{"formula": "initially bare NiSi(010) surface (Pnma, shortest axis b) at an adsorbed Cl coverage of 14.2 nm⁻²", "case": "1.13 nm² slab cell", "xc": "r²SCAN+rVV10", "remark": "a rebuilt layer, which a real surface needn't reach; the starting surface has a lower form", "no. of broken back bonds (whole cell)": 20}
{"formula": "gaseous BMe2(iPr)", "case": "name: isopropyldimethylborane", "xc": "r²SCAN-D4//ωB97X-D3(BJ)", "remark": "this method's mean absolute error is over its lab check's limit", "IE_v [eV]": 9.47}
{"formula": "ZnSe", "case": "Li_i center", "xc": "HSE06 + a hydrogenic model with r²SCAN's band mass", "remark": "a lower state may be missing; the host's gap may be too narrow; this method missed its lab check", "(+1/0) CTL above the VBM [eV]": 2.40, "(+1/0) CTL below the CBM [eV]": 0.02, "observed": "ZnSe (F-43m): defect level below the conduction band = 26 meV (for Li, donor, interstitial), defect level below the conduction band = 21 meV (for Li, donor, interstitial Li)"}
{"formula": "the reaction CH3OH* → CH3* + OH* on Si-terminated CoSi2(111)", "xc": "rev-vdW-DF2", "stretched C-O bond length in the TS geometry (bond breaking) [Å]": 2.29, "imaginary frequency of the transition state (magnitude, rigid slab) [cm^-1]": 220, "transition-state net Bader charge of the adsorbate [e]": -0.56, "zero-point vibrational energy correction to the forward reaction barrier [eV]": -0.18}
{"formula": "a-HfO2/a-SiO2 interface with a nearby oxygen vacancy", "case": "1.2 Å into the amorphous HfO2 from interface 1, total charge 0, reaction: the O vacancy + H2 → 2 H on its cations", "xc": "HISS + transition-state theory with a kT/h prefactor", "remark": "one path at one site in one model; the H2 is bound to the site; may include a change elsewhere in the stack; not checked against measurements", "order of magnitude, log10(k/s⁻¹), of the forward rate with zero-point vibrational energy correction at 125 °C": 10.9, "order of magnitude, log10(k/s⁻¹), of the forward rate with zero-point vibrational energy correction at 400 °C": 12.0, "log10 of the ZPE-corrected reverse rate constant in s⁻¹ at 125 °C": -13.7, "log10 of the ZPE-corrected reverse rate constant in s⁻¹ at 400 °C": -2.6}
{"formula": "the gas-phase dissociation HfHCl → HfCl + H", "xc": "PBE0-D3(BJ)//ωB97X-D3(BJ)", "remark": "not checked against measurements", "BDE at 0 K [eV]": 2.87}
{"formula": "gas-phase electron–Mo(O)H collision process yielding the MoO⁺ fragment ion, a neutral H atom and 2 free electrons", "xc": "ωB97M-V//ωB97X-D3(BJ)", "remark": "not checked against measurements; a ground state's spin is unsure", "reaction threshold energy from thermochemistry at 0 K [eV]": 10.53}
{"formula": "α-cristobalite SiO2(101) slab terminated with F at an areal density of 4.9 nm⁻²", "case": "etch step (*O)2SiF2 + H2O(g) → (*O)SiF2(OH) + *OH (H2O breaking the Si-O back bond; once the site has reacted with 1 HF), A_cell = 1.63 nm²", "xc": "HSE06-D3(BJ)//r²SCAN+rVV10 with a CCSD(T) cluster correction", "remark": "not checked against measurements", "energy of adsorption before reaction (negative = favourable) [eV]": -0.22, "energy of reaction (infinitely separated reactants to product) [eV]": 0.06}
{"formula": "the aqueous cleavage of the Si-N bond of SiH3-NHSiH3 (a cluster model of hydrogen-rich nitride or polysilazane) by OH⁻", "case": "3 further explicit waters, etchant at 1 mol/L, associative path", "xc": "PBE0-D3(BJ)/SMD//B3LYP-D4", "remark": "this method missed its lab check; the change with temperature is unreliable; ωB97M-V's Si-N barriers are far below those from measured etch rates", "log10 of the pseudo-first-order Eyring rate constant per bond in s⁻¹ at 80 °C and 1 mol/L etchant": 4.7}
{"formula": "gas-phase DEA reaction VCl2 + e⁻ → VCl⁻ + Cl", "xc": "CCSD(T)//ωB97X-D3(BJ)", "remark": "not checked against measurements", "reaction threshold energy from thermochemistry at 0 K [eV]": 3.69}
{"formula": "WSi2", "sg": "I4/mmm, No. 139", "case": "Pt_i diffusion", "xc": "PBEsol on r²SCAN geometries", "remark": "not checked against measurements; may not be converged with the cell's size", "formation energy of the highest transition state for Pt migration, referenced to bulk Pt [eV]": 7.81}
{"formula": "anatase-phase TiO2 with 1 Pb substituted for Ti and 1 O atom removed in a cell of 16 formula units", "case": "most stable configuration found, stress-free, Pm symmetry", "xc": "DFT-PBEsol", "remark": "not checked against measurements", "lowest Γ-point optical phonon frequency (47-atom cell, no LO-TO splitting) [cm^-1]": 20, "frequency of the highest zone-center optical mode (47 atoms per cell, no LO/TO splitting) [cm^-1]": 829}
{"formula": "S-phase Al2CuMg", "case": "(101)-oriented single crystal, current in the (101) plane at 90° to [10-1], completely diffuse boundary scattering at the surfaces", "xc": "r²SCAN + a Boltzmann size-effect model", "remark": "not checked against measurements; its bulk resistivity comes from a calculation that missed its lab check", "resistivity at 295 K for a film thickness of 5 nm [μΩ-cm]": 23.3, "resistivity at 295 K for a film thickness of 10 nm [μΩ-cm]": 16.5, "resistivity at 295 K for a film thickness of 20 nm [μΩ-cm]": 12.7}
{"formula": "hydroxylated monoclinic HfO2(-111) with 2.3×10¹⁴ cm⁻² terminal and 2.3×10¹⁴ cm⁻² bridging OH groups", "case": "reaction O-H* + TaCl5 → O-TaCl4* + HCl (first ligand exchange), in-plane supercell area 1.31 nm²", "xc": "HSE06-D3(BJ)//r²SCAN+rVV10", "remark": "not checked against measurements; other bonds change too", "ΔE_ads before reaction (negative if bound) [eV]": -3.38, "reaction energy after desorption of the gaseous product, relative to the separated reactants [eV]": -1.46, "energy of reaction from isolated reactants to adsorbed products, before any product desorbs [eV]": -2.14, "E_des (product) [eV]": 0.68}
{"formula": "organosilicate glass (SiCOH) with CH3/Si = 1 (Si22C22O33H66 model)", "case": "one triplet O2 molecule", "xc": "transition-state theory on rev-vdW-DF2 on r²SCAN+rVV10 geometries", "remark": "not checked against measurements; the glass is a bond-switching model; the search can miss sites where the gas takes an electron or reacts; uncertain by an order of magnitude or more; a real film may be far more permeable; in some cells a lower path may be missing, or what the saddle joins is unconfirmed, or the barrier is only a lower bound for its path, or the top is approximate, as no saddle converged, or the gas only turns or shifts at the saddle, or one of the path's saddles is unconfirmed, so the barrier may be too low", "lg P at 25 °C (permeability P in mol/(m·s·Pa), dilute permeant, median over 5 cells)": -18.1, "lg P at 200 °C (permeability P in mol/(m·s·Pa), dilute permeant, median over 5 cells)": -16.7, "lg P at 400 °C (permeability P in mol/(m·s·Pa), dilute permeant, median over 5 cells)": -15.9}
{"formula": "gas-phase reaction LaEt3 → LaEt2 + Et", "xc": "a collision-limit estimate on PBE0-D3(BJ)", "remark": "not checked against measurements", "upper-limit estimate of log10(k_∞ / s⁻¹) at T = 200 °C": -8.0, "upper-limit estimate of log10(k_∞ / s⁻¹) at T = 300 °C": -3.1, "upper-limit estimate of log10(k_∞ / s⁻¹) at T = 400 °C": 0.3}
{"formula": "rutile-phase TiO2", "case": "(001)-oriented film strained by 50% of its lattice mismatch with SnO2, I-4 phase", "xc": "r²SCAN+rVV10", "remark": "not checked against measurements; its symmetry isn't settled", "theoretical band gap [eV]": 2.3}
{"formula": "non-crystalline In-Ga oxide of metal composition In:Ga = 1:1", "case": "O atom (bonded to 1 In and 2 Ga; 3.72 Å from the defect) at interstitial H (charge -1; as H on metal; nearest metals Ga at 1.7 Å, In at 2.0 Å, Ga at 3.3 Å, In at 3.3 Å and In at 3.4 Å)", "xc": "DFT-r2SCAN", "remark": "not checked against measurements; a learned potential made the glass; usually not the lowest form at this charge; without the cell's charged background, about 0.2 eV higher per unit of positive charge; with the core hole its sign may differ", "ΔE_B(O 1s, initial state) with respect to the pristine-film O average [eV]": 0.00, "initial-state O 1s core-level binding energy shift relative to the same atom in the defect-free structure [eV]": -0.06}
{"formula": "a-Si3N4 with 4.3 NH2/nm² and 4.3 NH/nm²", "case": "reaction [C5H7O2]* + RuCpEt(CO)2 → [C5H7O2]Ru(C5H5)Et(CO)* + CO (RuCpEt(CO)2 = dicarbonyl(cyclopentadienyl)(ethyl)ruthenium) at a full inhibitor layer of acetylacetone (enol) (bound by Hacac + NH2* → C5H7O2* + NH3; 3.4 per nm²), less one molecule per cell,, in-plane cell area 1.16 nm²", "xc": "optB88-vdW//r²SCAN+rVV10", "remark": "not checked against measurements; its edge-sharing tetrahedra may be unusually reactive; one patch of a glass that a learned potential made; the slab has a lower form", "reaction energy to the adsorbed products, relative to the separated reactants [eV]": 0.68}
{"formula": "reaction CH3OH* → CH3* + OH* on Ir(111) precovered with 1.9 (EtCp) per nm²", "case": "slab cell with a surface area of 1.61 nm²", "xc": "RPBE//rev-vdW-DF2", "remark": "it binds differently on the clean surface; the clean surface's cell may differ in width", "E_TS(covered) − E_TS(clean), both relative to the gas phase [eV]": 0.27}
{"formula": "the aqueous cleavage of the Si-O bond of SiF3-OAs(OH)2 (a cluster model of arsenic-doped oxide) by water", "case": "3 further explicit waters, in pure water, associative path", "xc": "PBE0-D3(BJ)/SMD//B3LYP-D4", "remark": "this method missed its lab check", "Gibbs free energy of activation ΔG‡ at 25 °C for the greatest climb from the reactants or any previously reached minimum [kJ/mol]": 25.9, "common logarithm of the transition-state theory (TST) rate per bond per second in pure water at 25 °C": 8.3}
{"formula": "polar Pca2₁ Hf0.5Zr0.5O2 containing Gd on 6.25% of cation sites together with compensating O-site vacancies on 1.56% of O sites", "case": "(001) film, -3% biaxial strain, Hf15Zr15Gd2O63 SQS cell, single domain, axis 1 = long axis, axis 3 ∥ P (fluorite reference)", "xc": "r²SCAN+rVV10", "elastic stiffness coefficient C33, clamped-ion contribution [GPa]": 454}
{"formula": "CHNH2* dissociation to CHNH* + H* on the CoAl(110) surface exposing both Al and Co", "xc": "rev-vdW-DF2", "remark": "not checked against measurements", "reaction energy relative to isolated adsorbed species, without coadsorbate interactions [eV]": -0.98}
{"formula": "amorphous InGaZnO4 of low density (5.53 g/cm³)", "case": "Zn atom (bonded to 4 O at 1.96 to 2.06 Å), defect-free, quenched sample 6", "xc": "DFT-r2SCAN", "remark": "such values missed their lab check; a learned potential made the glass", "C_Q (e²qQ/h) of ⁶⁷Zn [MHz]": 22.6, "η_Q": 0.54}